Computed values

Calculations on Na2CeSnBr8 (P2/m) with r2SCAN+rVV10 yield a heat of formation of -1.51 eV atom⁻¹.